HSE06 (partly with r2SCAN force constants) + T-matrix run on β-Si3N4, sodium on the silicon site (Na_Si), charge state -3 (remark: not checked against measurements; the defect's scattering is probably a little low; a charged defect's resonance can depend on the cell's size; this method makes the pure crystal's conductivity far too high) finished: lowest phonon scattering resonance frequency (sharp or broad) from phase-shift analysis = 4.0 THz
DFT-r2SCAN run on zinc-blende Si0.5Ge0.5, oxygen-oxygen pair (O_i–O_i), an ordered alloy, charge 0, Cs symmetry, local vibrational mode: the 5th highest of 7, mostly of atoms other than the defect's O and O finished: harm. freq. = 459 1/cm, harmonic frequency with ¹⁸O replacing ¹⁶O at both O sites of the defect = 458 1/cm, harmonic vibrational frequency with silicon-30 substituted for silicon-28 at a site 1.61 Å from the defect's oxygen atom = 447 1/cm
optB88-vdW//rev-vdW-DF2 run on AlCl3(ads) → AlCl2(ads) + Cl(ads) on Al-terminated Al3Ta(110) at an Cl precoverage of 8.6 nm⁻², supercell area of 1.4 nm² (remark: the same calculation in rev-vdW-DF2 missed its lab check on clean surfaces' barriers; the layer has a lower arrangement that the search missed; the barrier may be far too high, as the path may not begin at the reactant's lowest pose; the surface itself rearranges; may include a further rebuilding of the surface; no saddle, and the path may rise further) finished: barrier along the proposed path, relative to the gas-phase reactant = 1.22 eV
HSE06 on r2SCAN geometries run on amorphous indium-zinc oxide (1:5 In:Zn), O atom (bonded to 2 In and 2 Zn; 2.86 Å from the defect) at interstitial H (charge +1; as a hydroxyl; nearest metals Zn at 2.3 Å, Zn at 2.4 Å, In at 2.5 Å, In at 2.7 Å and Zn at 2.9 Å) (remark: such values missed their lab check; a learned potential made the glass) finished: C_Q(¹⁷O) = 4.73 MHz
DFT-HSE06 run on N-vacancy–2H complex near the interface of a SiO2 overlayer on the polar GaN faces, d = 1.3 Å into GaN, interface 1: Ga-polar GaN(0001)/SiO2 (remark: one site in one model; the defect moves or rebonds away from this site; includes a wider rearrangement of the stack; an unsure charge correction; its depth differs with its charge; not checked against measurements) finished: binding energy (positive if bound) relative to 2 separate atoms of interstitial H 4.8 Å into the GaN (Fermi level at mid-gap of GaN) = 1.74 eV
transition-state theory on ωB97M-V//r2SCAN+rVV10 run on hydroxylated hexagonal La2O3(0001) surface with 10.0 OH/nm², reaction OH* + N2H4 → NHNH2* + H2O (surface group's replacement), 1.20 nm² supercell (remark: not checked against measurements; the barrier may be largely the molecule's release from another site; the products lie above the transition state; the saddle may be that of another motion) finished: log10[k(300 °C)/s⁻¹], starting from the adsorbed state = 1.2, log10[k(400 °C)/s⁻¹], starting from the adsorbed state = 2.9
optB88-vdW//rev-vdW-DF2 run on reaction Rh(C2H4)2(acac)* → Rh(CH3C(O)CHC(CH2)O)(C2H4)2* + H* on Rh(111) precovered with 10.2 Si per nm², 1.57 nm² cell, acac: acetylacetonate (remark: the same calculation in rev-vdW-DF2 missed its lab check on clean surfaces' barriers; the surface itself rearranges; the clean surface's value is doubtful; it binds differently on the clean surface) finished: ΔE_a,app (covered − clean), with gas-phase reference states = -0.71 eV
r2SCAN ΔSCF on r2SCAN+rVV10 geometries run on bare Si(100) in the p(2×2) buckled-dimer reconstruction, C atom (bonded to 3 H and C; one of 6 alike) of intact adsorbed SiH2(NHtBu)2, surface coverage 0.42 nm⁻² (remark: not checked against measurements; at best metastable, as a reacted form is lower) finished: core-level C 1s binding-energy shift (relative to C bonded to 3 H and C in gaseous SiH2(NHtBu)2) = -0.54 eV, initial-state part of the C 1s shift (relative to C bonded to 3 H and C in gaseous SiH2(NHtBu)2) = 1.11 eV, final-state (screening) part of the C 1s shift (relative to C bonded to 3 H and C in gaseous SiH2(NHtBu)2) = -1.65 eV
harmonic transition-state theory on optB88-vdW//rev-vdW-DF2 run on reaction N2H4* → 2 NH2* on Mo(321) precovered with 1.2 PhEt per nm², 1.67 nm² cell, PhEt: ethylbenzene (remark: the same calculation in rev-vdW-DF2 missed its lab check on clean surfaces' barriers) finished: decadic logarithm of the forward rate coefficient in s⁻¹ at 200 °C = 12.9, decadic logarithm of the forward rate coefficient in s⁻¹ at 300 °C = 13.0, decadic logarithm of the forward rate coefficient in s⁻¹ at 400 °C = 13.1, lg(k_rev/s⁻¹) at 300 °C, site-normalised, unit coverages = -19.3
PBEsol on HSE06 geometries run on monoclinic HfO2, lanthanum-carbon pair (La_Hf–C_O), charge -2, spin 1/2, on the O site with 4 Hf at a mean 2.20 Å, about C1 symmetry, nucleus: Hf with 6 O at 2.09 to 2.26 Å and 1 C at 2.20 Å, 2.2 Å from the atom with the most spin (remark: the isotropic part lacks core polarization) finished: Hf-177 isotropic HFCC = -17.2 MHz, dipolar ¹⁷⁷Hf hyperfine coupling constant T (A∥ = a_iso + 2T) = 0.73 MHz
DFT-HSE06 run on As vacancy with extra Cl near the As-terminated In0.5Ga0.5As(001)/Al2O3 interface, 1.1 Å deep in In0.5Ga0.5As, interface 1, top As-terminated In0.5Ga0.5As(001)/Al2O3 interface (remark: one site in one model) finished: net spin polarization N↑ − N↓ in charge state +1 = 1 Bohr magnetons, shortest bond length of the Cl atom, to Al, charge state +1 = 2.153 Å, IAO partial charge on Cl (charge state +1) = -0.28 e, largest local magnetic moment by Hirshfeld analysis, on Ga, charge state +1 = 0.40 Bohr magnetons
PBEsol on HSE06 geometries run on cubic diamond (C), substitutional iron (Fe_C), charge +1, spin 1/2, about D2d symmetry, nucleus: C with 3 C at 1.51 Å and 1 Fe at 1.75 Å, 1.75 Å from the atom with the most spin, mean of 4 alike (remark: not a gapped ground state in this method) finished: isotropic HFCC for ¹³C = -10.0 MHz, b(¹³C) (where A∥ = a + 2b) = -0.49 MHz, site spin magnetisation (Voronoi-cell integration) = -0.012 electrons
PBEsol + Landauer transport run on manganese substituting for Al at the Σ3 (112)[1-10] symmetric tilt grain boundary in L1₂ Al3Sc, 1.22 solute atoms/nm² (remark: the same calculation in r2SCAN missed its lab check on pure metals' clean boundaries; what a magnetic solute adds depends strongly on the functional; may not be converged) finished: spin-up channel area-specific resistance = 3.78 fΩ m², spin-resolved specific resistance (spin down) = 3.48 fΩ m²
r2SCAN+rVV10 run on rutile TiO2(110) slab chlorinated to 2.6 terminal Cl and 2.6 bridging Cl per square nanometer, etch step *TiCl2 + *O + HF(g) + HF(g) → *TiCl2-F + *O-H + HF(g), where F is shared with Ti (HF splitting its H-F bond over TiCl2 and O, with a second HF as the proton's relay), starting coordination of one Ti at the site: 4 O at 1.83, 1.84, 1.96, 2.01 Å + 2 Cl at 2.47, 2.50 Å, A_cell = 1.15 nm² (remark: not checked against measurements; a barrierless path may exist; a higher saddle may lie on the way; includes the strain of a crowded layer; sensitive to the slab's thickness; the barrier may be largely the molecule's release from another site; the saddle covers only a later part of the step) finished: E_a from the adsorbed state = 1.69 eV, TS energy relative to separated reactants = -0.28 eV
HSE06 on r2SCAN geometries run on amorphous indium-gallium oxide (1:5 In:Ga), O atom (bonded to 1 In and 2 Ga; 3.01 Å from the defect) (the higher in coupling of 2 such) at interstitial H (charge -1; as H on metal; nearest metals Ga at 1.5 Å, In at 2.5 Å, Ga at 2.8 Å, Ga at 2.9 Å and Ga at 3.2 Å) (remark: such values missed their lab check; a learned potential made the glass; usually not the lowest form at this charge) finished: C_Q(¹⁷O) = 5.72 MHz
HSE06 on r2SCAN geometries run on c-Si (Fd-3m) at a substitutional Be doping level of 3.9×10²⁰ cm⁻³ (atomic fraction 0.781%), neutral dopants in a periodic supercell, undoped r2SCAN lattice parameters, without SOC (remark: not checked against measurements) finished: depth of the Fermi level below the VBM = 0.216 eV, conduction band edge energy measured from the Fermi level = 1.229 eV
r2SCAN with semicore states run on amorphous gallium-zinc oxide (5:1 Ga:Zn), O atom (bonded to 3 Ga and 1 Zn at 1.88 to 2.33 Å), no defects, quench #4 (remark: such values missed their lab check; a learned potential made the glass) finished: C_Q(¹⁷O) = 3.67 MHz
HSE06 on r2SCAN+rVV10 geometries run on La-substituted m-phase HfO2 (P21/c) with a La cation fraction of 6.25% and a compensating O-vacancy fraction of 1.56%, epitaxially strained to the (001) plane of the polar phase at -1% biaxial strain, in its own lowest-energy orientation, single Hf30La2O63 SQS (remark: not checked against measurements) finished: energy above the polar Pca2_1 film = -27.4 meV per formula unit
r2SCAN+rVV10 run on Ru(0001) (clean), band of the C-C stretch of CH3 bonded to C (2 modes per cell) at the reacting site before the step ZnEt* → Zn* + Et* (earlier: ZnEt2 dissociates at its bond to Et), 1.0 nm² surface cell (remark: such values missed their lab check in r2SCAN+rVV10) finished: lowest harmonic normal-mode frequency within the band = 972 1/cm, ω_harm (highest mode of the band) = 1002 1/cm
r2SCAN-D4//ωB97X-D3(BJ) run on gas-phase protolysis NiCp2 + CH3C(O)OH → Ni(CH3C(O)O)Cp + CpH (remark: the same calculation in ωB97M-V missed its lab check on activation energies) finished: ΔH‡(298 K) relative to separated reactants on the triplet surface = 49.3 kJ/mol
HSE06+D3(BJ) run on near-interface V_S–F defect in an a-Al2O3/ML MoS2 stack, at a depth of 1.5 Å in single-layer MoS2 from interface 1 (remark: one site in one model) finished: net spin polarization N↑ − N↓ in charge state 0 = 1 Bohr magnetons, shortest bond length of the F atom, to Mo, charge state 0 = 2.133 Å, IAO partial charge on F (charge state 0) = -0.52 e, largest local magnetic moment by Hirshfeld analysis, on Mo, charge state 0 = 0.79 Bohr magnetons
DFT-r2SCAN run on paratellurite (TeO2), strontium on the tellurium site (Sr_Te) finished: nearest-neighbour Sr–O distance, charge state 0 = 2.40 Å, distance of the Sr atom from the lattice site, charge 0 = 0.62 Å, nearest-neighbour Sr–O distance, charge state -2 = 2.42 Å, distance of the Sr atom from the lattice site, charge -2 = 0.56 Å
LAK on r2SCAN geometries run on amorphous Ga2O3, O atom (bonded to 3 Ga; 2.91 Å from the defect) at an O vacancy holding one H (charge -1; as H on metal; the missing O was bonded to 3 Ga; nearest metals Ga at 1.4 Å, Ga at 1.5 Å, Ga at 2.6 Å, Ga at 2.8 Å and Ga at 3.4 Å) (remark: such values missed their lab check; a learned potential made the glass; the structure isn't a minimum in HSE06; metals trap two of the electrons) finished: C_Q(¹⁷O) = 5.41 MHz
r2SCAN+rVV10 run on isolated Ti adatom on Cu(111) at an A step (square microfacet) (remark: this method missed its lab check on metal adatoms; the adatom is metastable, as it's lower once it enters or rearranges the surface) finished: energy change on adsorbing a free atom at the step's foot (negative if bound) = -4.152 eV